Computed values

Formula & Case & Theory & Remark & Intrinsic coercive field from the path's steepest slope (forward) [MV/cm] & Intrinsic coercive field from the path's steepest slope (backward) [MV/cm] \\
\hline
HfO$_{2}$ (polar orthorhombic Pca2₁) doped with Ba on 3.12% of the cation sublattice and charge-balanced by vacancies on 1.56% of O sites & 0% biaxially strained (001) film, disorder represented by a single Hf$_{31}$BaO$_{63}$ SQS, concerted polarization flip along the tetragonal pathway & r2SCAN meta-GGA & the same calculation in r2SCAN+rVV10 missed its lab check; the tetragonal structure is distorted; real films switch at far lower fields & 15.8 & 7.9 \\
polar orthorhombic (Pca21) Hf$_{0.5}$Zr$_{0.5}$O$_{2}$ with Ce on 6.25% of the cation sites & (001) film, +2% biaxial strain, Hf$_{15}$Zr$_{15}$Ce$_{2}$O$_{64}$ SQS cell, homogeneous polarization switching with polar and spacer layers interchanged & r²SCAN+rVV10 & this method missed its lab check; the path passes a structure below both polar states; real films switch at far lower fields & 20.1 & 21.7 \\
Hf$_{0.5}$Zr$_{0.5}$O$_{2}$ (polar orthorhombic Pca2₁) doped with Al on 6.25% of the cation sublattice and charge-balanced by vacancies on 1.56% of O sites & -3% biaxially strained (001) film, disorder represented by a single Hf$_{15}$Zr$_{15}$Al$_{2}$O$_{63}$ SQS, concerted polarization flip along the tetragonal pathway & DFT-LDA & the same calculation in r2SCAN+rVV10 missed its lab check; real films switch at far lower fields & 9.8 & 8.7 \\
polar orthorhombic (Pca21) HfO$_{2}$ with Zr on 50% of the cation sites & zero stress, one Hf$_{16}$Zr$_{16}$O$_{64}$ SQS supercell, coherent switching, oxygen moving across the cation planes, Pbcm pathway & DFT-LDA & the same calculation in r2SCAN+rVV10 missed its lab check; real films switch at far lower fields & 16.1 & 16.1 \\
wurtzite AlN with In on 16.7% of the cation sites & (0001) film at 0% biaxial strain, one quasi-random Al40In8N48 cell, uniform polarization reversal through the layered hexagonal structure & DFT (PBEsol) & the same calculation in r2SCAN+rVV10 missed its lab check; real films switch at far lower fields & 37.5 & 37.4 \\
polar orthorhombic (Pca21) ZrO2 with Ce on 6.25% of the cation sites, with the dopants filling adjacent cation planes in turn, normal to the polar phase's b axis & stress-free, Zr30Ce2O64 cell, uniform polarization reversal with oxygen crossing the cation planes, through Pbcm & r²SCAN+rVV10 & this method missed its lab check; real films switch at far lower fields & 13.4 & 13.4 \\
polar orthorhombic (Pca21) Hf0.5Zr0.5O2 with Gd on 12.5% of the cation sites and Nb on 12.5% of the cation sites & stress-free, one quasi-random Hf12Zr12Gd4Nb4O64 cell, uniform polarization reversal through the tetragonal structure & r²SCAN+rVV10 & this method missed its lab check; real films switch at far lower fields & 7.2 & 9.1 \\
wurtzite ZnO with Mg on 66.7% of the cation sites & (0001) film at +1% biaxial strain, one quasi-random Mg32Zn16O48 cell, uniform polarization reversal through the layered hexagonal structure & DFT (PBEsol) & the same calculation in r2SCAN+rVV10 missed its lab check; real films switch at far lower fields & 12.9 & 12.9 \\
HfO$_{2}$ (polar orthorhombic Pca2₁) doped with Al on 6.25% of the cation sublattice and charge-balanced by vacancies on 1.56% of O sites & zero stress, single Hf$_{30}$Al$_{2}$O$_{63}$ SQS, homogeneous polarization switching via the tetragonal phase & r2SCAN meta-GGA & the same calculation in r2SCAN+rVV10 missed its lab check; the tetragonal structure is distorted; real films switch at far lower fields & 11.4 & 8.3 \\
wurtzite AlN co-doped with Ca (4.17% of cation sites) and V (2.08% of cation sites) & stress-free, single Al$_{45}$Ca$_{2}$VN$_{48}$ special quasirandom structure, collective polarization reversal through the hexagonal-BN-like intermediate & r2SCAN meta-GGA & the same calculation in r2SCAN+rVV10 missed its lab check; real films switch at far lower fields & 29.6 & 29.6 \\
ZrO$_{2}$ (polar orthorhombic Pca2₁) doped with Nd on 6.25% of the cation sublattice and charge-balanced by vacancies on 1.56% of O sites & zero stress, single Zr$_{30}$Nd$_{2}$O$_{63}$ SQS, homogeneous polarization switching via the tetragonal phase & DFT-LDA & the same calculation in r2SCAN+rVV10 missed its lab check; real films switch at far lower fields & 22.5 & 8.5 \\
wurtzite GaN doped with 16.7% Sc on the cation sites & (0001) epitaxial film, biaxial strain of +1%, alloy modelled by one Ga$_{40}$Sc$_{8}$N$_{48}$ SQS, spatially uniform P reversal passing through hexagonal BN-like layers & DFT (PBEsol) & the same calculation in r2SCAN+rVV10 missed its lab check; real films switch at far lower fields & 29.7 & 29.9 \\
polar orthorhombic ZrO$_{2}$ whose cation sites are 6.25% Y and 6.25% Sc, with 3.12% of the O sites vacant to compensate & zero external stress, one special quasi-random Zr$_{28}$Y$_{2}$Sc$_{2}$O$_{62}$ cell, domain-wall-free switching with interchange of the spacer and polar layers & r2SCAN meta-GGA & the same calculation in r2SCAN+rVV10 missed its lab check; a more distorted form of the stress-free polar phase is lower; real films switch at far lower fields & 5.0 & 2.5 \\
polar orthorhombic (Pca21) HfO$_{2}$ with Ti on 12.5% of the cation sites & zero external stress, one special quasi-random Hf$_{28}$Ti$_{4}$O$_{64}$ cell, domain-wall-free switching with interchange of the spacer and polar layers & r2SCAN meta-GGA & the same calculation in r2SCAN+rVV10 missed its lab check; real films switch at far lower fields & 15.1 & 17.2 \\
ZrO$_{2}$ (polar orthorhombic Pca2₁) doped with Mg on 3.12% of the cation sublattice and charge-balanced by vacancies on 1.56% of O sites & (001) film, -2% biaxial strain, Zr$_{31}$MgO$_{63}$ SQS cell, homogeneous polarization switching with polar and spacer layers interchanged & r²SCAN+rVV10 & this method missed its lab check; real films switch at far lower fields & 8.9 & 7.2 \\
wurtzite GaN co-doped with Ca (4.17% of cation sites) and Zr (4.17% of cation sites) & stress-free, single Ga$_{44}$Ca$_{2}$Zr$_{2}$N$_{48}$ special quasirandom structure, collective polarization reversal through the hexagonal-BN-like intermediate & r²SCAN+rVV10 & this method missed its lab check; real films switch at far lower fields & 36.0 & 34.9 \\
wurtzite GaN with Zn on 25% of the cation sites and Si on 25% of the cation sites & stress-free, one quasi-random Ga24Zn12Si12N48 cell, uniform polarization reversal through the layered hexagonal structure & DFT (PBEsol) & the same calculation in r2SCAN+rVV10 missed its lab check; real films switch at far lower fields & 44.3 & 42.5 \\
Pca2₁ Hf$_{0.5}$Zr$_{0.5}$O$_{2}$ & (001) film, -1% biaxial strain, Hf$_{16}$Zr$_{16}$O$_{64}$ SQS cell, homogeneous polarization switching via Pbcm with O crossing the cation planes & DFT-LDA & the same calculation in r2SCAN+rVV10 missed its lab check; real films switch at far lower fields & 16.9 & 16.9 \\
ZrO$_{2}$ (polar orthorhombic, No. 29) doped with Ga on 3.12% of cation sites and F on 1.56% of anion sites & zero stress, one Zr$_{31}$GaO$_{63}$F SQS supercell, coherent switching, oxygen moving across the cation planes, Pbcm pathway & r2SCAN meta-GGA & the same calculation in r2SCAN+rVV10 missed its lab check; real films switch at far lower fields & 13.2 & 13.2 \\
HfO$_{2}$ (polar orthorhombic, No. 29) doped with La on 6.25% of cation sites and F on 3.12% of anion sites & zero stress, one Hf$_{30}$La$_{2}$O$_{62}$F$_{2}$ SQS supercell, coherent switching, oxygen moving across the cation planes, Pbcm pathway & r²SCAN+rVV10 & this method missed its lab check; real films switch at far lower fields & 17.8 & 17.0 \\
wurtzite AlN doped with 25% Gd on the cation sites & stress-free, single Al$_{36}$Gd$_{12}$N$_{48}$ special quasirandom structure, collective polarization reversal through the hexagonal-BN-like intermediate & r2SCAN meta-GGA & the same calculation in r2SCAN+rVV10 missed its lab check; real films switch at far lower fields & 31.4 & 28.7 \\
wurtzite AlN doped with 16.7% Nd on the cation sites & stress-free, single Al$_{40}$Nd$_{8}$N$_{48}$ special quasirandom structure, collective polarization reversal through the hexagonal-BN-like intermediate & DFT-LDA & the same calculation in r2SCAN+rVV10 missed its lab check; real films switch at far lower fields & 32.7 & 29.2 \\
wurtzite Al0.75Sc0.25N with Ga on 8.33% of the cation sites & (0001) film at 0% biaxial strain, one quasi-random Al32Sc12Ga4N48 cell, uniform polarization reversal through the layered hexagonal structure & r²SCAN+rVV10 & this method missed its lab check; real films switch at far lower fields & 28.0 & 27.3 \\
Hf$_{0.5}$Zr$_{0.5}$O$_{2}$ (polar orthorhombic Pca2₁) doped with Y on 6.25% of the cation sublattice and charge-balanced by vacancies on 1.56% of O sites & (001) film, +1% biaxial strain, Hf$_{15}$Zr$_{15}$Y$_{2}$O$_{63}$ SQS cell, homogeneous polarization switching with polar and spacer layers interchanged & r²SCAN+rVV10 & this method missed its lab check; real films switch at far lower fields & 15.5 & 20.7 \\
La- and Ta-codoped o-Hf$_{0.5}$Zr$_{0.5}$O$_{2}$ (Pca2₁), La at 3.12% and Ta at 3.12% of the cation sublattice & zero external stress, one special quasi-random Hf$_{15}$Zr$_{15}$LaTaO$_{64}$ cell, domain-wall-free switching with interchange of the spacer and polar layers & r2SCAN meta-GGA & the same calculation in r2SCAN+rVV10 missed its lab check; another path to the same state is lower; real films switch at far lower fields & 10.6 & 11.3 \\
wurtzite AlN co-doped with Zn (8.33% of cation sites) and Hf (8.33% of cation sites) & stress-free, single Al$_{40}$Zn$_{4}$Hf$_{4}$N$_{48}$ special quasirandom structure, collective polarization reversal through the hexagonal-BN-like intermediate & DFT (PBEsol) & the same calculation in r2SCAN+rVV10 missed its lab check; real films switch at far lower fields & 21.0 & 20.6 \\
polar orthorhombic (Pca2_1) HfO$_{2}$, Y on 6.25% of cation sites, compensating O vacancies on 1.56% of O sites, uncompensated O vacancies on 1.56% of O sites & zero stress, single Hf$_{30}$Y$_{2}$O$_{62}$ SQS, homogeneous polarization switching via the tetragonal phase & DFT-LDA & the same calculation in r2SCAN+rVV10 missed its lab check; real films switch at far lower fields & 13.9 & 12.2 \\
wurtzite Zn0.67Mg0.33O with Ga on 12.5% of the cation sites and compensating vacancies on 6.25% of the cation sites & stress-free, one quasi-random Zn23Mg16Ga6O48 cell, uniform polarization reversal through the layered hexagonal structure & DFT-LDA & the same calculation in r2SCAN+rVV10 missed its lab check; real films switch at far lower fields & 6.7 & 4.8 \\
polar orthorhombic (Pca21) ZrO$_{2}$ with C on 6.25% of the cation sites & zero stress, one Zr$_{30}$C$_{2}$O$_{64}$ SQS supercell, coherent switching, oxygen moving across the cation planes, Pbcm pathway & r2SCAN meta-GGA & the same calculation in r2SCAN+rVV10 missed its lab check; real films switch at far lower fields & 50.5 & 33.6 \\
polar orthorhombic (Pca21) Hf0.5Zr0.5O2 with Gd on 6.25% of the cation sites, Ge on 3.12% of the cation sites and compensating vacancies on 1.56% of the O sites & stress-free, one quasi-random Zr15Hf14Gd2GeO63 cell, uniform polarization reversal through the tetragonal structure & DFT-LDA & the same calculation in r2SCAN+rVV10 missed its lab check; real films switch at far lower fields & 9.8 & 7.1 \\
wurtzite AlN doped with 8.33% Lu on the cation sites & stress-free, single Al$_{44}$Lu$_{4}$N$_{48}$ special quasirandom structure, collective polarization reversal through the hexagonal-BN-like intermediate & r2SCAN meta-GGA & the same calculation in r2SCAN+rVV10 missed its lab check; real films switch at far lower fields & 28.9 & 28.5 \\
polar orthorhombic (Pca21) Hf0.5Zr0.5O2 with Gd on 3.12% of the cation sites and F on 1.56% of the anion sites & stress-free, one quasi-random Zr16Hf15GdO63F cell, uniform polarization reversal with the polar and spacer layers swapping roles & r²SCAN+rVV10 & this method missed its lab check; another path to the same state is lower; real films switch at far lower fields & 16.2 & 14.0 \\